Simulation summary

triclinic Sn3CuAu (space group P-1)
functional: DFT (PBEsol)
enthalpy of formation: -0.1 eV per atom

L12 Pt3Ti (space group Pm-3m), gadolinium dopant on a titanium site (GdTi), sublattice concentration 1/8
functional: PBEsol+SOC
electronic DOS in a window of about ±0.4 eV centered on the Fermi energy: 0.499 states/eV per atom
total magnetic moment per cell: 6.965 μB
maximum local spin moment: 6.741 μB
maximum absolute local orbital moment: 0.028 μB